Simulation summary

At the r2SCAN meta-GGA level, CdZr3N (Pmmm) shows a room-temperature resistivity of 39.7 μΩ·cm.